{"formula": "α-cristobalite SiO2(101) with a single-silanol density of 4.9 nm⁻²", "case": "band of the Si-O stretch of OH bonded to Si (mixed with the motion of the slab's own bonds; 2 modes per cell) at the reacting site after the step O-HfI3* + H2O → O-HfI2(OH)* + HI (earlier: HfI4 binds at O-H and loses I as HI), lateral cell size 1.6 nm²", "xc": "r2SCAN+rVV10", "remark": "such values missed their lab check in r2SCAN+rVV10; the product may have lower forms", "intensity-weighted mean harmonic frequency [cm⁻¹]": 979, "harmonic wavenumber ν̃ of the deuterated analogue (D instead of H) [cm⁻¹]": 954}